DFT results

r2SCAN with HSE06 band edges run on α-trisilicon tetranitride [P31c, #159], Ag interstitial defect (remark: a lower state may be missing; a charge may not be stable; such peaks were too low in GaN) finished: emission peak if radiative (hole capture at charge 0) = 4.03 eV
r2SCAN with HSE06 band edges run on ordered Hf0.5Zr0.5O2 [P-1, #2], B substitutional on O, an ordered alloy, on the 2i site with 1 Hf + 2 Zr + 1 O neighbours at a mean 2.20 Å (remark: such peaks were too low in GaN) finished: emission peak if radiative (electron capture at charge +4) = 1.02 eV